Formula; Space group; Method; Wavelength (dip in reflectance) [nm]; Reflectance (dip in reflectance) [%]
CaMg2AgAu4; R-3m; r2SCAN meta-GGA; 700; 73
In2RuNiLa6; R-3, #148; r2SCAN meta-GGA; 420; 46